| crystal | space group | case | functional | remark | result |
|---|---|---|---|---|---|
| bare Cu(111) | - | (cyclopentadienyl)tris(dimethylamido)hafnium adsorbed on a full inhibitor layer of pyrrole (bound by pyrrole → C4H4N* + ½ H2; 4.0 per nm²), 1.48 nm² cell, gas at 10 Pa | transition-state theory on rev-vdW-DF2//r2SCAN+rVV10 | not checked against measurements; with estimated vibrations | log10 θ_mol,eq (fractional, non-reactive) at 250 °C -8.2 |
| amorphous In-Ga oxide (In:Ga = 1:2) | - | O atom (neighbours Ga at 1.83 Å (which has 4 O), Ga at 1.89 Å (4 O), Ga at 1.97 Å (5 O); 2.29 Å from the defect) at an O vacancy holding one H (charge +1; as H on metal; the missing O was bonded to 4 Ga; nearest metals Ga at 1.8 Å, Ga at 2.0 Å, Ga at 2.2 Å, Ga at 2.2 Å and Ga at 3.3 Å) | HSE06 ΔSCF on r2SCAN geometries | not checked against measurements; a learned potential made the glass; without the cell's charged background, about 0.2 eV higher per unit of positive charge | XPS chemical shift ΔEb of the O 1s level relative to its mean in the defect-free film 0.56 eV |
| Ga2O3 with an amorphous structure | - | Ga atom (neighbours O at 1.87, 1.90, 1.91, 1.96 and 1.99 Å; nearest metal Ga at 2.88 Å), quenched sample no. 2, free of defects | r2SCAN ΔSCF | not checked against measurements; a learned potential made the glass | XPS chemical shift ΔEb of the Ga 2p level relative to its mean in the defect-free film -0.07 eV |
| amorphous In-Ga-Zn oxide (In:Ga:Zn = 4:2:3) | - | O atom (neighbours Zn at 2.02 Å (which has 4 O), Zn at 2.05 Å (4 O), Zn at 2.11 Å (4 O), In at 2.13 Å (5 O); 2.62 Å from the defect) at an O vacancy (charge 0; the missing O was bonded to 2 In, 1 Ga and 1 Zn; nearest metals In at 1.7 Å, Zn at 1.9 Å, In at 2.5 Å, Ga at 2.6 Å and Zn at 3.5 Å) | HSE06 on r2SCAN geometries | such values missed their lab check; a learned potential made the glass; it may ionize in a larger cell | NQCC C_Q for ¹⁷O 3.34 MHz; electric-field-gradient (EFG) asymmetry η 0.23 |
| PtSi (platinum silicide) | Pnma, no. 62 | chlorine substitutional on silicon (ClSi) | r2SCAN + defect scattering theory | not checked against measurements; the crystal distorts easily, so it may depend on the cell | isotropic average of the dilute-limit defect resistivity per at.% 51.7 μΩ cm per at.% |
| SiBr3CH3(ads) on NbSi2(10-12) with Si termination | - | - | RPBE//rev-vdW-DF2 | the same calculation in rev-vdW-DF2 missed its lab check | adsorption energy ΔE_ads (exothermic negative) 0.37 eV; ΔE_form (ref. CH4(g), SiH4(g), HBr(g), H2(g)) -1.49 eV |
| amorphous Si3N4 film surface with NH2 and NH site densities of 4.3 and 4.3 nm⁻², respectively | - | reaction N-H* + Ru(EtCp)2 → N-Ru(EtCp)* + EtCpH (Ru(EtCp)2 = bis(ethylcyclopentadienyl)ruthenium) at a full inhibitor layer of methanesulfonic acid (bound by MeSO3H + NH2* → CH3SO3* + NH3; 3.4 per nm²), surface cell area 1.16 nm², p = 10 Pa | transition-state theory on HSE06-D3(BJ)//r2SCAN+rVV10 | not checked against measurements; a higher saddle may lie on the way; its edge-sharing tetrahedra may be unusually reactive; one patch of a glass that a learned potential made; the slab has a lower form; with estimated vibrations | Arrhenius Ea of the reaction from the adsorbed state at 250 °C 4.43 eV; log10(k/s⁻¹) from the adsorbed state at 250 °C -29.7; log10 of the backward rate constant (s⁻¹) at 250 °C 5.0; log10 of the probability of reaction per gas-surface collision at 250 °C -41.0 |
| amorphous HfO2 with 6.7 OH/nm² | - | reaction O-[C4H12NSi]* + HfCl4 → O-HfCl3* + [C4H12NSi]Cl at a full inhibitor layer of bis(dimethylamino)dimethylsilane (bound by SiMe2(NMe2)2 + H* → SiC4H12N* + C2H7N; 1.7 per nm²), supercell area of 1.19 nm² | HSE06-D3(BJ)//r2SCAN+rVV10 | not checked against measurements; an unconfirmed saddle; one patch of a glass that a learned potential made | transition-state level, with the zero of energy at the separated reactants 0.80 eV; activation energy from the adsorbed state 3.25 eV |
| anatase TiO2 supercell of 8 formula units with 2 Ti replaced by Sr and 2 O vacancies | - | minimum-energy configuration among those examined, no residual stress, sp. gr. P-1, anatase parent-cell axes (a ≤ b) | PBEsol | the same calculation in r2SCAN+rVV10 missed its lab check; the anatase cell is probably only metastable; the anatase cell is partly reconstructed | polar soft-mode frequency ωSM along a 226 cm-1; b-axis soft-mode frequency 103 cm-1; soft-mode frequency along the c axis 226 cm-1; soft-mode fraction of the ionic dielectric constant along a 0.12; soft-mode dielectric strength normalised to the sum over all polar phonons (E ∥ b) 0.10; Δε_soft/ε_ion along c 0.12 |
| amorphous indium gallium zinc oxide with an atomic ratio of In:Ga:Zn = 3:1:2 | - | O atom (bonded to 2 In, 1 Ga and 1 Zn; 2.27 Å from the defect) at interstitial H (charge +1; as a hydroxyl; nearest metals Zn at 2.5 Å, Ga at 2.5 Å, In at 2.6 Å, In at 2.8 Å and In at 2.9 Å) | r²SCAN | such values missed their lab check; a learned potential made the glass | NQCC C_Q for ¹⁷O 4.22 MHz; electric-field-gradient (EFG) asymmetry η 0.53 |
| amorphous indium gallium zinc oxide with an atomic ratio of In:Ga:Zn = 2:1:3 | - | O atom (neighbours Zn at 2.10 Å (which has 5 O), In at 2.20 Å (5 O), In at 2.27 Å (5 O), In at 2.33 Å (6 O); 2.66 Å from the defect) at an O vacancy (charge +2; the missing O was bonded to 2 In and 2 Zn; nearest metals Zn at 2.5 Å, Zn at 2.5 Å, In at 2.5 Å, In at 3.0 Å and Zn at 3.1 Å) | LAK on r2SCAN geometries | such values missed their lab check; a learned potential made the glass; the sign means little, as η is near 1 | NQCC C_Q for ¹⁷O 1.79 MHz; electric-field-gradient (EFG) asymmetry η 0.74 |
| amorphous Al2O3 with 7.2 OH per nm² | - | reaction butanal → C4H7O* + H* (as an enolate), 1.11 nm² cell, gas at 10 Pa | transition-state theory on optB88-vdW//r2SCAN+rVV10 | r2SCAN+rVV10 missed its lab check on sticking probabilities; includes a surface proton's move; one patch of a glass that a learned potential made; the slab has a lower form; with estimated vibrations | log10(k/s⁻¹) from the adsorbed state at 250 °C 3.0 |
| conversion of adsorbed NiCl2 and adsorbed hydrogen into adsorbed NiCl and adsorbed HCl on Ni/Si-terminated NiSi(111) | - | - | rev-vdW-DF2 | the saddle is only one stage's, and another may be higher; DFT didn't follow the whole path | Ni-Cl bond length in the transition state (breaking bond) 2.37 angstrom; chlorine-hydrogen distance in the activated complex (bond being formed) 1.49 angstrom; rigid-slab imaginary frequency at the first-order saddle point, given as a positive number 403 cm-1; net charge on the adsorbate at the saddle point (Bader partitioning) -0.82 e; ZPE difference between transition state and initial state -0.11 eV |
| Ag in place of one Rh atom 3.7 Å below the Rh(100) surface | - | - | RPBE on rescaled rev-vdW-DF2 geometries | the same calculation in rev-vdW-DF2 missed its lab check on pure metals | substitutional formation energy E_form (Ag supplied by solid silver, Rh removed to solid rhodium) 1.09 eV |
| H-covered In0.5Ga0.5P(001)-2×2 | - | band of the rock of PH2 bonded to P (one mode per cell) at the reacting site after the step PH3(g) + H* → PH2* + H2(g) (at a surface P atom; with one H on each dimer), 1.3 nm² cell | PBEsol | not checked against measurements; the product may have lower forms; rough, from few k-points | IIR per cell (in-plane, x + y) 52 km/mol |
| O(Hf)3 dangling-bond defect near the a-HfO2/ML-WS2 interface | - | 1.9 Å into the a-HfO2 from interface 1 | HSE06+D3(BJ) | one site in one model; one charge is only metastable; the glass itself may hold the carrier; this method missed its lab check | vertical level above valence band of monolayer WS2 (charge 0 to -1) 0.88 eV; structural relaxation energy after vertical charging, q = 0 to q = -1 1.51 eV; configuration coordinate displacement ΔQ for the 0/-1 transition 11.6 amu^½ Å |